Computed values

crystal  case  functional  remark  core-level C 1s binding-energy shift (relative to C bonded to 2 H, O and C in gaseous Ta(OEt)5) [eV]  initial-state part of the C 1s shift (relative to C bonded to 2 H, O and C in gaseous Ta(OEt)5) [eV]  final-state (screening) part of the C 1s shift (relative to C bonded to 2 H, O and C in gaseous Ta(OEt)5) [eV]
α-cristobalite SiO2(101) with 4.9 single silanols per nm²  C atom (bonded to 2 H, O and C; one of 5 alike) of intact adsorbed Ta(OEt)5, coverage 0.61 per nm²  r²SCAN ΔSCF on r²SCAN+rVV10 geometries  not checked against measurements  -0.31  0.35  -0.66